* the gas-phase silylation Ir(hfac)(CO)2 + Si2H6 → Ir(SiH3)(CO)2 + SiH3OC(CF3)(CHC(CF3)(O)), hfac: hexafluoroacetylacetonate: transition-state theory with Eckart tunneling on ωB97M-V//ωB97X-D3(BJ) (remark: not checked against measurements) log10(k$_{∞}$/cm³ molecule⁻¹ s⁻¹) at 100 °C -25.1, log10(k$_{∞}$/cm³ molecule⁻¹ s⁻¹) at 200 °C -23.0, log10(k$_{∞}$/cm³ molecule⁻¹ s⁻¹) at 300 °C -21.5, log10(k$_{∞}$/cm³ molecule⁻¹ s⁻¹) at 400 °C -20.5
* decomposition of chemisorbed or physisorbed TiCl$_{3}$ to surface-bound TiCl$_{2}$ and Cl on Si/Ti-terminated Ti$_{5}$Si$_{3}$(0001): optB88-vdW//rev-vdW-DF2 (remark: this method puts whole depositions too far uphill; the program warned about an electronic state) energy change of the surface reaction, each species adsorbed on its own -0.53 eV